{"compound": "tetragonal ordered SnS₀.₂Se₀.₈", "space_group": "I4/mmm", "method": "SevenNet-l3i5 (machine-learned potential)", "minimum optical phonon frequency ω_min at the Γ point (imaginary modes negative) [cm-1]": -85.20}
{"compound": "TiIr", "space_group": "Cmmm", "method": "GAM", "calculated band gap [eV]": 0.00, "measured": "TiIr (phase not stated): band gap = 0 eV (a metal, no gap)"}
{"compound": "monoclinic Se5 Ta2", "space_group": "C2/c", "method": "HSE06", "calculated band gap [eV]": 0.43}
{"compound": "orthorhombic Ni5 Pt1", "space_group": "Cmmm", "method": "LDA", "density of states N(E) averaged over approximately EF ± 0.2 eV [states/eV per atom]": 1.742, "spin polarization near the Fermi level [%]": -68.88, "max. atomic spin moment ms [Bohr magnetons]": 0.637}
{"compound": "rhombohedral O11 V2 W2", "space_group": "R3̄m", "method": "PBEsol", "remark": "doubtful", "mh* (harmonic average over directions) [m_0]": 2.185}
{"compound": "monoclinic Al2 Mg1 S2 Se2", "space_group": "P2", "method": "LDA", "enthalpy of formation [eV atom⁻¹]": -1.11}
{"compound": "tetragonal Ca1 Rh1 Si1", "space_group": "P4/nmm", "method": "r2SCAN", "resistivity ρ at 300 K [micro-ohm cm]": 19.0}
{"compound": "hexagonal H1 W1", "space_group": "P6₃/mmc", "method": "LDA", "density of states N(E) averaged over approximately EF ± 0.2 eV [states/eV per atom]": 0.328, "mean carrier speed at the Fermi energy [10⁵ m/s]": 4.927}
{"compound": "tetragonal C1 Ca2 Cd1 Ir1", "space_group": "P4/mmm", "method": "PBEsol", "V/N [A^3/atom]": 19.9}
{"compound": "orthorhombic ordered NbAs₀.₅P₀.₅", "space_group": "Pmc2₁", "method": "r2SCAN", "calculated band gap [eV]": 0.00}
{"compound": "cubic Hf3 O8 Sn1", "space_group": "P4̄3m", "method": "PET-OMAD-S (machine-learned potential)", "remark": "without LO-TO splitting", "top zone-centre optical mode [cm-1]": 709}
{"compound": "monoclinic Ac4 N2 O3", "space_group": "C2/m", "method": "PBEsol", "static relative permittivity": 30.2}
{"compound": "Rb2SrSnTe4", "space_group": "I-42m", "method": "HSE12s", "remark": "without LO-TO splitting", "top zone-centre optical mode [cm-1]": 187}
{"compound": "hexagonal As1 C2 Lu4 Sb1", "space_group": "P6̄m2", "method": "PBEsol", "V/N [A^3/atom]": 18.8}
{"compound": "monoclinic Ag1 La2 Na1 Te4", "space_group": "P2/m", "method": "MACE-MPA-0 (machine-learned potential)", "minimum optical phonon frequency ω_min at the Γ point (imaginary modes negative) [cm-1]": -40.14}
{"compound": "orthorhombic Ir1 Ru1 Si2", "space_group": "Pmn2₁", "method": "vdW-DF", "remark": "doubtful: it includes the strain energy of another functional's geometry", "enthalpy of formation [eV atom⁻¹]": -0.45}
{"compound": "Sr2MgSe3", "space_group": "P-3m1", "method": "r2SCAN", "V/N [A^3/atom]": 27.2}
{"compound": "rhombohedral Pb3 S4 Sb2 Te2", "space_group": "R3̄m", "method": "rVV10", "remark": "doubtful: the gap is so narrow that the bands may be inverted", "CBM effective mass [m_0]": 0.09}
{"compound": "monoclinic Ag1 Au2 K1 Se2", "space_group": "C2/m", "method": "PET-OMat-S (machine-learned potential)", "V/N [A^3/atom]": 31.0}
{"compound": "trigonal Hf1 Hg1 Te2", "space_group": "P3m1", "method": "r2SCAN", "density of states N(E) averaged over approximately EF ± 0.2 eV [states/eV per atom]": 0.124}
{"compound": "tetragonal Si1 Ti1 V1", "space_group": "P4/nmm", "method": "HSE06", "minimum optical phonon frequency ω_min at the Γ point (imaginary modes negative) [cm-1]": 171.7}
{"compound": "trigonal Co1 In1 Ni2 Pd1", "space_group": "P3m1", "method": "r2SCAN", "remark": "without LO-TO splitting", "top zone-centre optical mode [cm-1]": 274}
{"compound": "tetragonal ordered In₀.₇₅Al₀.₂₅P", "space_group": "I4̄2m", "method": "PBEsol", "remark": "without LO-TO splitting", "top zone-centre optical mode [cm-1]": 414}
{"compound": "tetragonal Mg1 S4 Si1 Tl2", "space_group": "I4̄2m", "method": "PET-OMAD-S (machine-learned potential)", "enthalpy of formation [eV atom⁻¹]": -0.78}
{"compound": "monoclinic Nb1 S2", "space_group": "Cm", "method": "optPBE-vdW", "density of states N(E) averaged over approximately EF ± 0.4 eV [states/eV per atom]": 0.723, "maximum phonon frequency at Γ (simulation cell) [cm-1]": 374.0}
{"compound": "cubic Ga1 La3 O1", "space_group": "Pm3̄m", "method": "PBEsol", "minimum optical phonon frequency ω_min at the Γ point (imaginary modes negative) [cm-1]": 80.70, "λe-ph": 0.378, "average distance an electron travels between collisions at 300 K [nm]": 6.591}
{"compound": "BaCa2S3", "space_group": "Immm", "method": "r2SCAN", "enthalpy of formation [eV atom⁻¹]": -2.31}
{"compound": "chalcopyrite CuInSe2", "space_group": "I-42d", "method": "PBEsol", "remark": "doubtful", "c-axis phonon thermal conductivity κph at T = 300 K [W/m-K]": 7.593, "measured": "thermal conductivity = 0.086 W/(cm K) (chalcopyrite)"}
{"compound": "Ba2SeH2", "space_group": "I4/mmm", "method": "MACE-MPA-0 (machine-learned potential)", "remark": "without LO-TO splitting", "top zone-centre optical mode [cm-1]": 887}
{"compound": "PtCd", "space_group": "P4/mmm", "method": "LDA", "V/N [A^3/atom]": 16.1}
{"compound": "NiAs-type MgTe", "system": "+1% isotropic strain within the (0001) plane", "method": "evGW0@r2SCAN", "calculated band gap [eV]": 1.89, "measured": "unstrained MgTe (phase not stated): band gap = 3.49 eV"}
{"compound": "monoclinic Hg2 Li1 S3 Se1 Tl1", "space_group": "Cm", "method": "PET-MAD-S 1.6 (machine-learned potential)", "bulk modulus K [GPa]": 42}